Calculated properties

Task: estimate the r²SCAN+rVV10 result for KAgO2 (space group C2/m).
Answer: calculated E_g (direct) 1.58 eV

Q: What does PBE+U give for K2CuMnF6 (space group P4/mbm)?
A: The enthalpy of formation is -2.71 eV per atom.